compound; space group; method; remark; result
ZnTa2O6; C2; MACE-MPA-0 (machine-learned potential); -; "shear modulus (Hill average) 50.42 GPa; Young's modulus (Hill average) 128.1 GPa; highest zone-centre vibration of the computed cell 858.0 cm⁻¹; Poisson's ratio (Hill average) 0.270; longitudinal speed of sound in a polycrystal 4.622 km/s; transverse speed of sound in a polycrystal 2.595 km/s"
Zr3RuAl3Sn2; P-62m; MACE-MPA-0 (machine-learned potential); -; "shear modulus (Hill average) 39.08 GPa; Young's modulus (Hill average) 103.4 GPa; elastic constant C11 131.7 GPa; elastic constant C12 84.98 GPa; elastic constant C13 73.42 GPa; elastic constant C33 146.6 GPa"
PbGe5SiC; Pmm2; PET-OMAD-S (machine-learned potential); -; "shear modulus (Hill average) 37.47 GPa; Young's modulus (Hill average) 95.47 GPa; highest zone-centre vibration of the computed cell 581.1 cm⁻¹; energy of mixing from PbGe5Si2 and PbGe5C2 in the Pmm2 structure 33.33 meV/atom; Poisson's ratio (Hill average) 0.274; longitudinal speed of sound in a polycrystal 4.448 km/s"
NbNi2In; P4/mmm; SevenNet-0 (machine-learned potential); -; "shear modulus (Hill average) 31.53 GPa; Young's modulus (Hill average) 89.65 GPa; elastic constant C11 207.4 GPa; elastic constant C12 184.4 GPa; elastic constant C13 159.6 GPa; elastic constant C33 310.4 GPa"
MnCoRuSn; Pmmm; HSE06; doubtful; "shear modulus (Hill average) 76.31 GPa; Young's modulus (Hill average) 193.2 GPa; Poisson's ratio (Hill average) 0.266; longitudinal speed of sound in a polycrystal 5.098 km/s; transverse speed of sound in a polycrystal 2.879 km/s; elastic Debye temperature 386.2 K"
Li2MgBr3Cl; Amm2; PET-OMat-S (machine-learned potential); -; "shear modulus (Hill average) 13.41 GPa; Young's modulus (Hill average) 33.04 GPa; highest zone-centre vibration of the computed cell 332.9 cm⁻¹; energy of mixing from Li2MgBr4 and Li2MgCl4 in the Cmmm structure 4.439 meV/atom; Poisson's ratio (Hill average) 0.232; longitudinal speed of sound in a polycrystal 3.470 km/s"
Cu2SiS2Se; Imm2; GGA-PBEsol; -; "shear modulus (Hill average) 35.18 GPa; Young's modulus (Hill average) 92.97 GPa; Poisson's ratio (Hill average) 0.321; longitudinal speed of sound in a polycrystal 5.425 km/s; transverse speed of sound in a polycrystal 2.784 km/s"
MgCd2Sc6In3; C2/m; PET-OMat-S (machine-learned potential); -; "shear modulus (Hill average) 27.61 GPa; Young's modulus (Hill average) 72.36 GPa; highest zone-centre vibration of the computed cell 277.6 cm⁻¹; Poisson's ratio (Hill average) 0.311; longitudinal speed of sound in a polycrystal 4.351 km/s; transverse speed of sound in a polycrystal 2.280 km/s"
In5PSb4; I-4; PET-OMat-S+D3(BJ) (machine-learned potential); -; "shear modulus (Hill average) 20.23 GPa; Young's modulus (Hill average) 52.81 GPa; elastic constant C11 66.88 GPa; elastic constant C12 31.44 GPa; elastic constant C13 37.25 GPa; elastic constant C33 61.59 GPa"
Na2PtP2; Cmcm; PET-OMAD-S (machine-learned potential); -; "shear modulus (Hill average) 10.74 GPa; Young's modulus (Hill average) 28.63 GPa; Poisson's ratio (Hill average) 0.333; longitudinal speed of sound in a polycrystal 2.980 km/s; transverse speed of sound in a polycrystal 1.490 km/s; elastic Debye temperature 180.9 K"
Sr3ZnMg3Si2; P-62m; MACE-MPA-0 (machine-learned potential); -; "shear modulus (Hill average) 26.75 GPa; Young's modulus (Hill average) 65.79 GPa; elastic constant C11 70.20 GPa; elastic constant C12 22.55 GPa; elastic constant C13 26.51 GPa; elastic constant C33 74.48 GPa"
MgHg2Se2Te; Imm2; GGA-PBEsol; -; "shear modulus (Hill average) 13.51 GPa; Young's modulus (Hill average) 36.90 GPa; Poisson's ratio (Hill average) 0.366; longitudinal speed of sound in a polycrystal 3.120 km/s; transverse speed of sound in a polycrystal 1.436 km/s; elastic Debye temperature 155.0 K"
MgZn5Se6; P3m1; PET-OMAD-S (machine-learned potential); -; "shear modulus (Hill average) 24.71 GPa; Young's modulus (Hill average) 65.06 GPa; elastic constant C11 95.10 GPa; elastic constant C12 45.83 GPa; elastic constant C13 34.90 GPa; elastic constant C33 110.6 GPa"
YIrP2; I-4m2; PET-OMat-S (machine-learned potential); -; "shear modulus (Hill average) 56.39 GPa; Young's modulus (Hill average) 147.9 GPa; elastic constant C11 177.7 GPa; elastic constant C12 85.64 GPa; elastic constant C13 110.0 GPa; elastic constant C33 234.6 GPa"
ordered Cd0.25Mg0.75O; P-4m2; GGA-PBEsol; -; "shear modulus (Hill average) 34.68 GPa; Young's modulus (Hill average) 94.55 GPa; elastic constant C11 182.0 GPa; elastic constant C12 58.55 GPa; elastic constant C13 105.9 GPa"
NiAl5; C2/m; EAM (force field); -; "shear modulus (Hill average) 37.91 GPa; Young's modulus (Hill average) 100.0 GPa; Poisson's ratio (Hill average) 0.319; longitudinal speed of sound in a polycrystal 6.478 km/s; transverse speed of sound in a polycrystal 3.340 km/s; elastic Debye temperature 444.0 K"
Ir3SnPb2; R32; PET-OMAD-S (machine-learned potential); -; "shear modulus (Hill average) 42.00 GPa; Young's modulus (Hill average) 114.8 GPa; highest zone-centre vibration of the computed cell 183.4 cm⁻¹; energy of mixing from IrSn and IrPb in the P63/mmc structure 6.068 meV/atom; Poisson's ratio (Hill average) 0.366; longitudinal speed of sound in a polycrystal 3.620 km/s"
NbOsP; F-43m; MACE-MPA-0 (machine-learned potential); -; "shear modulus (Hill average) 28.36 GPa; Young's modulus (Hill average) 81.65 GPa; elastic constant C11 261.0 GPa; elastic constant C12 208.6 GPa; elastic constant C44 29.86 GPa; Poisson's ratio (Hill average) 0.440"
SrZn2GaGe; Imm2; PET-MAD-S 1.6 (machine-learned potential); -; "shear modulus (Hill average) 38.99 GPa; Young's modulus (Hill average) 95.06 GPa; Poisson's ratio (Hill average) 0.219; longitudinal speed of sound in a polycrystal 4.259 km/s; transverse speed of sound in a polycrystal 2.555 km/s; elastic Debye temperature 309.7 K"
YGe2TaO8; I-4m2; PET-OMat-S (machine-learned potential); -; "shear modulus (Hill average) 78.65 GPa; Young's modulus (Hill average) 206.3 GPa; elastic constant C11 322.9 GPa; elastic constant C12 64.01 GPa; elastic constant C13 120.2 GPa; elastic constant C33 419.8 GPa"
ordered Rb0.5Li2.5Bi; P3m1; PET-OMat-S+D3(BJ) (machine-learned potential); -; "shear modulus (Hill average) 9.39 GPa; Young's modulus (Hill average) 24.09 GPa; elastic constant C11 49.69 GPa; elastic constant C12 11.46 GPa; elastic constant C13 3.54 GPa; elastic constant C33 34.45 GPa"
AgPbSb; F-43m; PET-OMAD-S (machine-learned potential); -; "shear modulus (Hill average) 4.39 GPa; Young's modulus (Hill average) 12.83 GPa; elastic constant C11 79.70 GPa; elastic constant C12 44.42 GPa; elastic constant C44 0.78 GPa; Poisson's ratio (Hill average) 0.462"
Al6P5As; Pmm2; PET-OMAD-S (machine-learned potential); -; "shear modulus (Hill average) 41.26 GPa; Young's modulus (Hill average) 105.6 GPa; Poisson's ratio (Hill average) 0.280; Vickers hardness (empirical estimate) 6.231 GPa; longitudinal speed of sound in a polycrystal 7.205 km/s; transverse speed of sound in a polycrystal 3.983 km/s"
CsScS2; P6_3/mmc; LDA; -; "shear modulus (Hill average) 33.20 GPa; Young's modulus (Hill average) 83.26 GPa; elastic constant C11 94.22 GPa; elastic constant C12 34.08 GPa; elastic constant C13 33.19 GPa"
ordered InP0.75Sb0.25; Amm2; LDA; -; "shear modulus (Hill average) 29.29 GPa; Young's modulus (Hill average) 75.95 GPa; Poisson's ratio (Hill average) 0.297; Vickers hardness (empirical estimate) 4.422 GPa; longitudinal speed of sound in a polycrystal 4.422 km/s; transverse speed of sound in a polycrystal 2.377 km/s"
CrAl4; Im-3m; HSE06; -; "shear modulus (Hill average) 73.64 GPa; Young's modulus (Hill average) 177.0 GPa; elastic constant C11 223.4 GPa; elastic constant C12 36.61 GPa; elastic constant C44 62.78 GPa; highest zone-centre vibration of the computed cell 424.4 cm⁻¹"
LaScO3 (lanthanum scandate); P2_1/m; GGA-PBEsol; -; "shear modulus (Hill average) 47.05 GPa; Young's modulus (Hill average) 122.4 GPa; Poisson's ratio (Hill average) 0.300; longitudinal speed of sound in a polycrystal 5.776 km/s; transverse speed of sound in a polycrystal 3.086 km/s"
MgYPdRh; F-43m; SevenNet-l3i5 (machine-learned potential); -; "shear modulus (Hill average) 21.75 GPa; Young's modulus (Hill average) 60.94 GPa; elastic constant C11 122.3 GPa; elastic constant C12 92.17 GPa; elastic constant C44 27.82 GPa; Poisson's ratio (Hill average) 0.401"
Be4SO3; Cm; PET-OMAD-S (machine-learned potential); -; "shear modulus (Hill average) 104.4 GPa; Young's modulus (Hill average) 257.7 GPa; highest zone-centre vibration of the computed cell 864.4 cm⁻¹; energy of mixing from BeO and BeS in the P63mc structure 266.6 meV/atom; Poisson's ratio (Hill average) 0.234; longitudinal speed of sound in a polycrystal 10.37 km/s"
AsSeCl; P21/m; rVV10; -; "shear modulus (Hill average) 13.68 GPa; Young's modulus (Hill average) 35.21 GPa; Poisson's ratio (Hill average) 0.287"
Mg2Cd3STe4; R3m; PET-OMAD-S (machine-learned potential); -; "shear modulus (Hill average) 13.20 GPa; Young's modulus (Hill average) 35.73 GPa; elastic constant C11 61.93 GPa; elastic constant C12 31.54 GPa; elastic constant C13 27.70 GPa; elastic constant C33 68.20 GPa"
MgZn5S4Se2; P3m1; PET-OMat-S (machine-learned potential); -; "shear modulus (Hill average) 27.75 GPa; Young's modulus (Hill average) 72.31 GPa; elastic constant C11 101.8 GPa; elastic constant C12 45.85 GPa; elastic constant C13 34.58 GPa; elastic constant C33 116.9 GPa"